With GGA-PBEsol, we obtain for NbRhCoGa [F$\bar{4}$3m] a density of states within about 0.2 eV of the Fermi level of 0.546 states/eV per atom, a mean Fermi velocity of 2.006 10⁵ m/s, a spin polarisation near the Fermi level of 1.58 %, a shear modulus (Hill average) of 56.73 GPa, a Young's modulus (Hill average) of 156.4 GPa and an elastic constant C11 of 244.6 GPa.
Calculations on Ga substituting for Al in La2Ni4AlP3 [P-4m2] (1 in 4) with optB88-vdW (remark: doubtful: it includes the strain energy of another functional's geometry) yield a substitution energy of 0.16 eV.
With HSE, we obtain for the (0001) surface of NbRu3 [P63/mmc] (6.5 Å film) (remark: doubtful: the k-mesh, or the interpolation on it, may be too coarse) a work function of 4.44 eV.
With r2SCAN-L, we obtain for a neutral native Pt interstitial in Pt$_2$B [Fddd] (24-atom cell, B-rich growth conditions) (remark: doubtful: it includes the strain energy of another functional's geometry) a formation energy of 3.23 eV.
Calculations on a Hg-on-Ga substitution in Ga$_2$Se$_2$Te [I4$_1$md] (substitution level 1/16) with GGA-PBEsol yield a substitution energy of 1.50 eV.
With HISS, we obtain for a neutral Nb vacancy (site 4 of 6) in Nb14WRh [Cmmm] (32-atom cell) a density of states within about 0.4 eV of the Fermi level of 0.918 states/eV per atom.
With HSE, we obtain for a Cu-on-Mg substitution (next to 2 S and 2 Te) in Mg$_3$Zn$_3$S$_2$Te$_4$ [P1] (substitution level 1/9) a lattice constant a of 4.262 Å, a lattice constant b of 8.480 Å, a lattice constant c of 9.550 Å, a mean distance from the doped site to its 4 nearest neighbours of 2.510 Å and a change in volume per atom of -1.291 %.
Calculations on neutral O in an interstitial position in Ni$_7$Zn [Fm$\bar{3}$m] (32-atom cell, Ni-rich growth conditions) with GGA-PBEsol yield a formation energy of 0.19 eV.
Calculations on the (001) Pt$_6$Ni$_5$P surface [Immm] (t$_{film}$ = 11.5 Å) with r2SCAN+rVV10 yield a density of states within about 0.2 eV of the Fermi level of 0.975 states/eV per atom, a spin polarisation near the Fermi level of -53.69 % and a largest spin moment on one atom of 1.062 μB.
With r2SCAN+rVV10, we obtain for a Ge-on-Te substitution (4-fold site) in Ga$_2$Te$_5$ (digallium pentatelluride) [I4/m] (substitution level 1/20) a substitution energy of 0.66 eV.
Calculations on a neutral vacant Cs site in TaCsP₂O₈ [C2/m] (48-site supercell, all Δμ = 0 relative to the elemental phases) with r2SCAN+D3(BJ)-ATM yield a formation energy of 6.97 eV.
With PET-OMat-S (machine-learned potential), we obtain for Cd$_5$ZnS$_4$Se$_2$ [Pmm2] a formation energy of -0.65 eV per atom.
With HISS, we obtain for a Sc-on-Nb substitution (site 3 of 3) in Nb$_5$Si$_3$ (pentaniobium trisilicide) [I4/mcm] (dopant: Sc, 10%) a density of states within about 0.4 eV of the Fermi level of 0.239 states/eV per atom.
Calculations on a neutral Ti monovacancy (site 2 of 4) in Ti$_8$ZnSb$_2$ [P$\bar{1}$] (pure-element reservoirs, 33-atom supercell) with optB88-vdW (remark: doubtful: it includes the strain energy of another functional's geometry) yield a formation energy of 1.37 eV.
With GGA-PBEsol, we obtain for the (100) Zr$_2$Sb surface [I4/mmm] (t$_{film}$ = 8.2 Å) a surface energy of 1.66 J/m².
With r²SCAN, we obtain for a neutral Rh monovacancy (next to 3 Rh and 5 Zn) in Sr$_2$Rh$_5$Zn$_5$ [Pmmm] (24 atoms per supercell) a mean outward shift of the defect site's first shell of neighbours of 0.035 Å and a largest shift of a host atom of 0.152 Å.
Calculations on a Ba-on-Sr substitution (site 2 of 2) in Sr$_3$Ti$_2$RuO$_9$ [P$\bar{3}$m1] (substitution level 1/6) with r²SCAN yield a density of states within about 0.4 eV of the Fermi level of 0.155 states/eV per atom, a spin polarisation near the Fermi level of -98.19 %, a net spin moment of the cell of 4 μB and a largest spin moment on one atom of 1.282 μB.
Calculations on the (010) MnCoB$_2$ surface [Pmc2$_1$] (t$_{film}$ = 7.9 Å) with GGA-PBEsol yield a magnetic moment of 0.76 μB per atom.
With PBEsol+SOC, we obtain for a Ru-on-In substitution in fluorite-type AuIn$_2$ (dopant: Ru, 25%) a density of states within about 0.4 eV of the Fermi level of 0.719 states/eV per atom.
With HSE, we obtain for a Ba-on-Sr substitution in Sr$_4$SbAs [P4/mmm] (substitution level 1/16) a substitution energy of -0.04 eV.
Calculations on SiGe$_{17}$C$_2$ [Cm] (middle dopant–dopant configuration) with r²SCAN yield a shortest distance between the two Si atoms of 3.277 Å.
Calculations on the (100) Sc$_2$AgGa$_2$ surface [P4/mbm] (t$_{film}$ = 13.4 Å) with r²SCAN yield a surface energy of 1.59 J/m².
Calculations on a Bi-on-Sb substitution in Sr$_2$ScSbO$_6$ [C2/m] (substitution level 1/4) with r2SCAN+D3(BJ) yield a substitution energy of 3.10 eV.
With PET-OMat-S (machine-learned potential), we obtain for Zr2TiPt4Si4 [Immm] a formation energy of -0.93 eV per atom.